Computed values

MACE-MPA-0 (machine-learned potential) predicts that tetragonal Cs₂AgInBr₅Cl [I4mm] (remark: doubtful: the cell and its end members may not have kept one structure) has an energy of mixing from Cs2AgInBr6 and Cs2AgInCl6 in the Fm-3m structure of 2.766 meV/atom.